- orthorhombic Ti2ZrGe (Cmcm, orthorhombic): r2SCAN net spin moment 0.00 Bohr magnetons per atom
- Cd4Al6O13 (I-43m): r2SCAN+rVV10 net spin moment 0.00 Bohr magnetons per atom
- monoclinic Cu3PSe3S (Cm, monoclinic): r2SCAN net spin moment 0.00 Bohr magnetons per atom
- orthorhombic Ho2PoS2 (Immm, orthorhombic): HSE06 (remark: 4f moments left out) net spin moment 0.00 Bohr magnetons per atom
- tetragonal Rh2SrP2 (I4/mmm, tetragonal): PBEsol net spin moment 0.00 Bohr magnetons per atom
- orthorhombic Sc2SrO4 (Cmcm, orthorhombic): PBE0 net spin moment 0.00 Bohr magnetons per atom
- PtSeS (P3m1): r2SCAN net spin moment 0.00 Bohr magnetons per atom
- tetragonal Rh2ErB2C (I4/mmm, tetragonal): PBEsol (remark: 4f moments left out) net spin moment 0.00 Bohr magnetons per atom